| Formula | Space group | Case | Theory | Remark | Electron affinity [eV] | experiment |
|---|---|---|---|---|---|---|
| wurtzite InN | P63mc | (11-20) surface, 5.3 Å film | PW91 | - | 4.84 | InN (P63mc): electron affinity = 5.8 eV (approximate value) |
| magnesium tin oxide (MgSnO2) | P2_1/m | (010) surface, film thickness 5.3 Å | DFT-PBEsol | - | 3.06 | - |
| B3 magnesium selenide(110) | - | film thickness 10.5 Å | HSE06@PBE | - | 3.19 | - |
| ordered Ge0.25Si0.75(110) | Cmcm | 12.7-Å-thick slab passivated with hydrogen | DFT-r2SCAN | - | 3.68 | - |
| WMo2S3Se3 | Cm | nanosheet, 1-layer | DFT-PBE | doubtful | 3.79 | - |
| BiSbSeTe2 | R3m | sheet, 3 layers | HSE06@PBE | doubtful | 4.31 | - |
| beta-germanium nitride(0001) | P6_3/m | film thickness 4.6 Å | DFT-PBE | - | 5.58 | - |
| Bi3Sb3Se5S4 | - | nanosheet | DFT-HSE06 | - | 4.93 | - |
| hexagonal La2O3 | P-3m1 | (0001) surface, 12.1 Å film | HSE06@PBE | - | 0.98 | La2O3 (P-3m1): electron affinity = 1.9 eV |
| GaAl3P2Sb2(11-20) | R3m | film thickness 4.2 Å | DFT-PBE | - | 3.71 | - |
| zirconium nitride fluoride (ZrNF) | F-43m | (110) surface, film thickness 9.1 Å | DFT-HSE06 | - | 1.47 | - |
| ScAlN2 | R-3m | (11-20) surface, 6.1 Å film | DFT-PBEsol | - | 2.66 | - |
| zinc-blende cadmium selenide(110) | F-43m | film thickness 8.6 Å | DFT-PBEsol | - | 4.35 | CdSe (wurtzite, P63mc): electron affinity = 4.95 eV (300 K) |
| SnGe2SeTe2(11-20) | P3m1 | film thickness 6.3 Å | PBE0@PBE | - | 3.80 | - |
| wurtzite AlN | P63mc | (10-10) surface, 16.2 Å film | HSE06@PBE | - | 2.54 | AlN (P63mc): electron affinity = 1.9 eV |
| PbCdSTe(11-20) | R3m | film thickness 8.5 Å | DFT-PBEsol | - | 3.57 | - |
| ordered Sn0.5Ge0.5Se | P2_1/m | nanosheet, 1-layer | DFT (LDA) | doubtful | 3.62 | - |
| SnSi5 | Imm2 | (010) surface, 17.8 Å film, hydrogen-capped | DFT (LDA) | - | 3.95 | - |
| BiSbI6 | R3 | sheet, 1 layer | PBE+D3(BJ) | - | 3.90 | - |
| moncheite (platinum ditelluride) | - | (10-10) surface, film thickness 3.5 Å | DFT-PBE | - | 4.19 | - |
| potassium hexafluoroplatinate(IV) (K2PtF6) | P-3m1 | (10-10) surface, film thickness 10.2 Å | DFT-r2SCAN | - | 3.34 | - |
| sodium tetrathiostannate (Na4SnS4) | P-42_1c | (001) surface, film thickness 7.0 Å | WC | - | 3.59 | - |
| ZrSiN2F2 | - | thin (010)-oriented layer, film thickness ~7 Å, plane indexed on the ordered lattice | DFT (LDA) | - | 3.39 | - |
| ordered WTe1.5S0.5 | - | nanosheet | DFT-PBEsol | - | 3.64 | - |
| ordered HgSe0.4Te0.6(100) | Imm2 | film thickness 9.2 Å | DFT-PBE | - | 4.50 | - |
| Ir2SbAsS2(001) | P2_1 | film thickness 17.7 Å | PBE0@PBE | - | 4.07 | - |
| wurtzite InP | P63mc | (10-10) surface, 3.6 Å film | PBE+D3 | - | 3.27 | InP (F-43m): electron affinity = 4.38 eV (p-type) |
| cesium mercury oxide (Cs2HgO2) | I4/mmm | (110) surface, film thickness 9.6 Å | DFT-PBE | - | 1.50 | - |
| Mg4I5Br3 | Cm | sheet, 1 layer | PBE+D3(BJ) | - | 2.68 | - |
| Al4GeO8(001) | C2/m | film thickness 15.1 Å | DFT-r2SCAN | - | 4.09 | - |
| indium aluminum oxide (InAlO3) | P6_3/mmc | (10-10) surface, film thickness 11.3 Å | DFT-PBEsol | - | 4.29 | - |
| silver thallium selenide (AgTlSe2) | R3m | (11-20) surface, film thickness 4.3 Å | PBEsol+D3(BJ) | - | 4.51 | - |